Simulation summary

1. MgV2O4 (I4_1/amd, #141), point defect Ag_Mg, substitution level 1/4: PBEsol+DMFT (remark: not the ground state) highest long-lived on-site d-electron moment in the paramagnetic (PM) phase 1.906 Bohr magnetons, highest instantaneous on-site magnetic moment of the d electrons 2.142 Bohr magnetons
2. Hf6MnVN2 (Amm2, #38): PBEsol+DMFT highest long-lived on-site d-electron moment in the paramagnetic (PM) phase 2.817 Bohr magnetons, highest instantaneous on-site magnetic moment of the d electrons 3.168 Bohr magnetons
3. MnNiF6 (R-3, #148), (11-20) surface plane, film thickness 7.4 Å: PBEsol+DMFT highest long-lived on-site d-electron moment in the paramagnetic (PM) phase 2.956 Bohr magnetons, highest instantaneous on-site magnetic moment of the d electrons 3.077 Bohr magnetons
4. RuCo3Ni3 (I4mm, #107): PBEsol+DMFT highest long-lived on-site d-electron moment in the paramagnetic (PM) phase 1.180 Bohr magnetons, highest instantaneous on-site magnetic moment of the d electrons 1.706 Bohr magnetons, quasiparticle mass renormalization 2.443
5. CoNi3Cu2, film with its surfaces parallel to the (0001) planes, ca. 12 Å thick, outermost nickel exchanged for palladium: PBEsol+DMFT highest long-lived on-site d-electron moment in the paramagnetic (PM) phase 1.658 Bohr magnetons, highest instantaneous on-site magnetic moment of the d electrons 1.843 Bohr magnetons
6. IrNi (I4_1/amd, #141): PBEsol+DMFT highest long-lived on-site d-electron moment in the paramagnetic (PM) phase 0.111 Bohr magnetons, highest instantaneous on-site magnetic moment of the d electrons 1.055 Bohr magnetons, quasiparticle mass renormalization 1.281
7. Ti2IrAl3 (P63/mmc), neutral Ti vacancy, 36-atom cell: PBEsol+DMFT highest long-lived on-site d-electron moment in the paramagnetic (PM) phase 0.436 Bohr magnetons, highest instantaneous on-site magnetic moment of the d electrons 1.660 Bohr magnetons
8. Ba2NiSbO6 (Fm-3m, #225): PBEsol+DMFT highest long-lived on-site d-electron moment in the paramagnetic (PM) phase 0.704 Bohr magnetons, highest instantaneous on-site magnetic moment of the d electrons 1.412 Bohr magnetons, quasiparticle mass renormalization 2.502
9. 2H-WSe2 (P6_3/mmc, #194), point defect Rh_W, 25% Rh doping: PBEsol+DMFT highest long-lived on-site d-electron moment in the paramagnetic (PM) phase 0.113 Bohr magnetons, highest instantaneous on-site magnetic moment of the d electrons 1.249 Bohr magnetons
10. TaNi2Al3 (P4/mmm, #123): PBEsol+DMFT highest long-lived on-site d-electron moment in the paramagnetic (PM) phase 0.041 Bohr magnetons, highest instantaneous on-site magnetic moment of the d electrons 0.924 Bohr magnetons, quasiparticle mass renormalization 1.097
11. Co6Ga2Al4ZnIn (C2/m, #12): PBEsol+DMFT highest long-lived on-site d-electron moment in the paramagnetic (PM) phase 0.237 Bohr magnetons, highest instantaneous on-site magnetic moment of the d electrons 1.341 Bohr magnetons, quasiparticle mass renormalization 1.533
12. V2CS2 (P-3m1), sheet, 1 layer: PBEsol+DMFT highest long-lived on-site d-electron moment in the paramagnetic (PM) phase 0.099 Bohr magnetons, highest instantaneous on-site magnetic moment of the d electrons 1.747 Bohr magnetons, quasiparticle mass renormalization 1.170